Computed values

* low-density a-InGaZnO$_{4}$ model with ρ = 4.75 g·cm⁻³, O atom (bonded to 2 In and 1 Ga; 3.06 Å from the defect) at interstitial H (charge -1; as a hydroxyl; nearest metals Zn at 2.4 Å, In at 2.5 Å, Zn at 2.5 Å, Zn at 2.9 Å and Ga at 3.1 Å): r²SCAN (remark: such values missed their lab check; a learned potential made the glass; metals trap two of the electrons, and in HSE06 such forms are almost never as stable as charge +1) ¹⁷O QCC (C_Q) 5.00 MHz, electric field gradient asymmetry parameter 0.38